First-principles data

Compound	Space group	Functional	Bulk elastic modulus [GPa]
Ba9W7O27	R-3m	DFT (r2SCAN)	132
LuBiO₄	P2/c, monoclinic	DFT (r2SCAN)	148